Calculated properties

r2SCAN + T-matrix and Boltzmann transport predicts that the point defect Al_{i} in zinc-blende BAs (charge +1, no free-carrier scattering, 1e20 defects/cm³, 300 K, relaxation-time approximation) (remark: this method missed its lab check on dopants that give free carriers; rough, as its electronic state depends on the k-points) has a phonon frequency at 50% cumulative lattice thermal conductivity of 1.9 THz and a cutoff phonon mean free path for 50% accumulation of κ_lat of 850 nm.
rev-vdW-DF2 with HSE06 band edges gives the point defect Sn_{Al} in α-Al2O3 (space group R-3c) (with the pure elements as reservoirs) (remark: not checked against measurements) a defect formation enthalpy with the Fermi energy at midgap of 5.99 eV and a thermodynamically stable charge state at EF = E_VBM + Eg/2 of 1 e.
r2SCAN meta-GGA predicts that a freestanding NW (wire axis ∥ [2-1-10], D = 0.95 nm) of hexagonal MoP (molybdenum phosphide) (space group P-6m2) (16 atoms per repeat, as Mo8P8) (remark: not checked against measurements; magnetic here, unlike the bulk, perhaps spuriously) has an energy ΔE above the bulk crystalline phase (T = 0 K) of 0.956 eV/atom and an excess energy normalized by the nominal surface area at 0 K of 2.53 J m-2.
r2SCAN+rVV10 with HSE06 band edges gives interstitial Na in 2H-MoS2 (space group P63/mmc) (remark: a lower state may be missing) an upper limit of the stable charge-state range of 1 e and a lowest stable net charge of 0.00 e.
ωB97M-V//ωB97X-D3(BJ) gives the gas-phase dissociation PtCl4⁻ → PtCl3⁻ + Cl (remark: not checked against measurements) a 0 K dissociation energy of 2.74 eV.
ωB97X-D3(BJ) predicts that gaseous Ti(OEt)2⁺ (doublet, cation of: diethoxotitanium) has a zero-point vibrational energy (ZPVE) of 3.854 eV.
ωB97M-V//ωB97X-D3(BJ) predicts that the gas-phase dissociative ionization e⁻ + CFI2 → CFI + I⁺ + 2 e⁻ (remark: not checked against measurements) has a thermochemical onset at 0 K of 11.66 eV.
transition-state theory on ωB97M-V//r2SCAN+rVV10 predicts that the reaction pyridine → C5H4N* + H* (by C-H scission) on OH-terminated a-WO3 (4.1 OH/nm²) as a model for tungsten native oxide (1.46 nm² cell, gas at 10 Pa) (remark: r2SCAN+rVV10 missed its lab check on sticking probabilities; a lower path may exist; one patch of a glass that a learned potential made; with estimated vibrations) has a log k (base 10, k in s⁻¹) for the surface reaction from the adsorbed state at 250 °C of -14.7.
HSE06 (relaxed in HSE06) predicts that F_O in a-Ga2O3 (at an O site originally bonded to Ga at 1.81 Å, Ga at 1.89 Å, Ga at 1.90 Å, Fermi level at the conduction band minimum, against ½F2 and ½O2) (remark: a learned potential made the glass; not checked against measurements; one site in one model; the ion has left its site, so it's more like an interstitial near a neutral vacancy) has an E_form, charge state -1 of -0.06 eV.
rev-vdW-DF2 on r2SCAN+rVV10 geometries predicts that the reaction Si-H + H2S → Si-SH + H2 of one molecule with one Si-H bond in hydrogenated amorphous silicon nitride (a-SiN:H, 20 at.% H, Si44N62H26 supercell) (at one 1.48 Å bond picked for a low product, with the attacked Si bonded to 1 H and 3 N, and the leaving H to 1 Si) (remark: the same calculation in r2SCAN+rVV10 missed its lab check on reaction energies; the glass is a bond-switching model) has an energy change on reaction (starting from the free gas and the empty glass, by-product lost to the gas phase, negative if energetically favoured) of -0.95 eV.
transition-state theory on r2SCAN+rVV10 gives the reaction Ru(tmm)(CO)3 → Ru(tmm)(CO)2* + CO (Ru(tmm)(CO)3 = tricarbonyl(trimethylenemethane)ruthenium) at a full inhibitor layer of tris(dimethylamino)(methyl)silane (bound by SiMe(NMe2)3 + H* → SiC5H15N2* + C2H7N; 1.4 per nm²), less one molecule per cell, on a-SiO2 with a surface OH coverage of 4.1 per nm² (1.45 nm² cell, gas at 10 Pa) (remark: not checked against measurements; an unconfirmed saddle; one patch of a glass that a learned potential made; the slab has a lower form; with estimated vibrations) a log10 A (s⁻¹), reaction from the adsorbed state, 250 °C of 11.9 and a log k (base 10, k in s⁻¹) for the surface reaction from the adsorbed state at 250 °C of -5.8.
r2SCAN-D4//ωB97X-D3(BJ) gives the gas-phase dissociative ionization e⁻ + MoOCl(OEt) → MoO(OEt)⁺ + Cl + 2 e⁻ (remark: not checked against measurements) a thermochemical onset at 0 K of 12.01 eV.
RPBE on rescaled r2SCAN geometries predicts that a freestanding NW (wire axis ∥ [110], D = 1.33 nm) of cubic Au (space group Fm-3m) (23 atoms per repeat) (remark: not checked against measurements) has an energy ΔE above the bulk crystalline phase (T = 0 K) of 0.205 eV/atom and an excess energy normalized by the nominal surface area at 0 K of 0.60 J m-2.
r2SCAN-D4//ωB97X-D3(BJ) gives the gas-phase dissociative electron attachment e⁻ + PtCl2(CO) → PtCl2⁻ + CO (remark: not checked against measurements) a thermochemical onset at 0 K of -1.46 eV.
DFT (PBEsol) gives the point defect Zn_{Si} in 4H-SiC (space group P63mc) (4H polytype, hexagonal (h) Si site, neutral, 2 unpaired electrons) (remark: rough, as its electronic state depends on the k-points) a distance between Zn and its nearest C neighbour of 2.01 Å, a Zn–C distance to the 2nd nearest C atom of 2.02 Å, a Zn–C distance (3rd nearest C atom) of 2.04 Å and a distance between Zn and its 4th closest C neighbour of 2.05 Å.
r2SCAN-D4//ωB97X-D3(BJ) gives the gas-phase dissociative ionization e⁻ + ZnMe(SiMe3) → Zn(SiMe3) + CH3⁺ + 2 e⁻ (remark: not checked against measurements) a thermochemical onset at 0 K of 12.91 eV.
a collision-limit estimate on ωB97M-V//PBE0-D3(BJ) gives the gas-phase reaction B(NMe2)(OiPr)2 → B(OiPr)2 + NMe2 (remark: not checked against measurements) a log10 of the upper-bound first-order rate constant (s⁻¹) in the high-pressure limit at 200 °C of -32.2, a log10 of the upper-bound first-order rate constant (s⁻¹) in the high-pressure limit at 300 °C of -23.0 and a log10 of the upper-bound first-order rate constant (s⁻¹) in the high-pressure limit at 400 °C of -16.5.
RPBE on rescaled r2SCAN geometries predicts that a freestanding (100) thin film (t = 3 nm) of cubic Mo (space group Im-3m) (19 atomic layers, 300 K, current along [001]) (remark: not checked against measurements) has a ballistic conductance per unit width for a Fermi level shift of -0.2 eV of 32.9 G₀/nm, a ballistic conductance per unit width for a Fermi level shift of -0.1 eV of 30.0 G₀/nm, a ballistic conductance per unit width for a Fermi level shift of +0.1 eV of 32.1 G₀/nm and a ballistic conductance per unit width for a Fermi level shift of +0.2 eV of 35.6 G₀/nm.
LAK on r2SCAN geometries predicts that an In atom (bonded to 6 O; 3.80 Å from the defect) at an O vacancy (charge 0; the missing O was bonded to 1 In, 2 Ga and 1 Zn; nearest metals In at 1.2 Å, Ga at 1.7 Å, Ga at 2.3 Å, Zn at 2.6 Å and In at 3.6 Å) in amorphous InGaZnO4 cooled from the melt at 270 K/ps (remark: such values missed their lab check, which had only other elements; a learned potential made the glass) has a QCC C_Q for In-115 of -190 MHz.
transition-state theory on optB88-vdW//r2SCAN+rVV10 gives the reaction Ru(tmm)(CO)3 → Ru(tmm)(CO)2* + CO* (Ru(tmm)(CO)3 = tricarbonyl(trimethylenemethane)ruthenium) at a full inhibitor layer of bis(dimethylamino)dimethylsilane (bound by SiMe2(NMe2)2 → SiC6H17N2* + ½ H2; 1.2 per nm²), less one molecule per cell, on bare Pt(111) (1.67 nm² cell, gas at 10 Pa) (remark: not checked against measurements; the product can fall back, so it assumes a further step that takes 1 s; with estimated vibrations) a log10(net TOF / s⁻¹) at 150 °C, without competing reactions of 2.5, a log10(net TOF / s⁻¹) at 250 °C, without competing reactions of 2.3 and a log10(net TOF / s⁻¹) at 350 °C, without competing reactions of 2.2.
r2SCAN + one-dimensional multiphonon theory with HSE06 coupling gives Se_{Si}–V_{Si} in Si (net spin 2 μB at charge 0 and 1 μB at charge -1) (remark: the spin is unsure; one charge would lose its carrier to a band; such values missed their lab check badly, and real capture can be far faster) a direct nonradiative multiphonon electron capture cross section at T = 300 K, initial charge state 0 of 5.3e-17 cm².
HSE06 hybrid DFT gives Be-doped wurtzite ZnO with Be on 16.7% of cation sites (stress-free, one quasi-random Zn40Be8O48 cell) (remark: not checked against measurements) a piezoelectrically stiffened longitudinal sound velocity along the c axis of 6.78 km/s.
r2SCAN on r2SCAN+rVV10 geometries predicts that intact adsorbed pyridine on bare W(110) (coverage 0.88 per nm²) has a work function with the adsorbate present of 4.25 eV.
CCSD(T)//ωB97X-D3(BJ) predicts that the gas-phase dissociative ionization e⁻ + PEt3 → PEt2⁺ + C2H5 + 2 e⁻ (remark: not checked against measurements) has a thermochemical onset at 0 K of 10.49 eV.
HSE06 hybrid DFT gives V_{O}–H_{i} in zircon-type HfSiO4 (charge -2, spin 1/2, about C1 symmetry, nucleus: O with 1 Si at 1.62 Å and 2 Hf at 2.09 to 2.27 Å, 2.27 Å from the atom with the most spin) an integrated p spin density inside the atomic PAW sphere of 0.014 electrons.
HSE06 on r2SCAN+rVV10 geometries predicts that tetragonal P42/nmc ZrO2 co-doped with Sc on 3.12% of cation sites and F on 1.56% of anion sites (stress-free, one quasi-random Zr31ScO63F cell) (remark: the same calculation in r2SCAN+rVV10 missed its lab check) has an energy difference from the polar Pca2_1 phase, E − E(Pca2_1) of 37.1 meV per formula unit.
HSE06 hybrid DFT predicts that interstitial H in zinc-blende SiGe (space group F-43m) (an ordered alloy, charge 0, spin 1/2, about C3v symmetry, nucleus: Ge with 4 Si at 2.38 to 2.41 Å and 1 H at 2.69 Å, 3.86 Å from the atom with the most spin, mean of 3 alike) (remark: this charge is never the stable one; probably depends on the cell's size; sensitive to the k-mesh; the isotropic part lacks core polarization) has an a_iso(⁷³Ge) of -6.18 MHz and a ⁷³Ge axial hyperfine parameter b (defined by A∥ = a + 2b) of -1.61 MHz.
r2SCAN-D4/SMD//B3LYP-D4 predicts that the reaction of ZrF3-NHZr(OH)3 (a model cluster for the oxidized zirconium nitride surface) with H2O2 in water that breaks the Zr–N bond without O–O cleavage (3 further explicit waters, etchant at 1 mol/L, a path on which the metal first binds the new group) (remark: this method missed its lab check; the change with temperature is unreliable; the metal has fewer neighbors than in many solids, so may react far more easily than its film; the metal may hold too few waters; ωB97M-V's barriers on metals are below measured ones; forms with a further bridge, which can be much lower, were left out) has a decadic logarithm of the Eyring–Polanyi rate per bond in s⁻¹ at 80 °C with etchant at 1 mol dm⁻³ of 6.1.
HSE06 hybrid DFT predicts that the point defect F_{O} in rhombohedral LiNbO3 (space group R3c) (remark: a further charge may be stable; this method missed its lab check) has an upper limit of the stable charge-state range of 1 e and a lowest stable net charge of 0.00 e.
rev-vdW-DF2 predicts that an ordered monolayer of the phosphonic acid C10H6F17O3P (R-PO(OH)2 → RPO3H* + H*, R = 1H,1H,2H,2H-perfluorodecyl, H* on a surface anion) on pristine (001) facet of monoclinic-phase HfO2 (1.9 molecules per nm², 1 per cell) (remark: protons moved, so the layer isn't quite the equation's product; includes a rearrangement of the surface; the reference surface relaxed to a lower form) has a number of gauche defects in the chains of 0 per cell, a mean number of adsorbate–substrate bonds of 4 per molecule and a mean d(O_mol–Hf_surf) of 2.21 Å.
r2SCAN+rVV10 predicts that the etch step *In + *PH + HF(g) + HF(g) → *In-F + *PH-H + HF(g) (HF splitting its H-F bond over In and PH, with a second HF as the proton's relay) on InP(100)-(2×2), ending in P dimers with one H each (1.39 nm² cell) (remark: not checked against measurements) has a joint adsorption energy of both molecules prior to reaction, with negative values for bound states of -1.05 eV, an E_rxn, isolated reactants to isolated products of -0.66 eV, a reaction energy before product desorption, relative to the separated reactants of -1.21 eV and an E_des of the gaseous product of 0.55 eV.
r2SCAN-D4//ωB97X-D3(BJ) gives gaseous WCl4 (remark: the singlet is spin-contaminated, so the true gap may be twice this; strong spin-orbit coupling is left out) an ES − ET of 39.4 kJ/mol.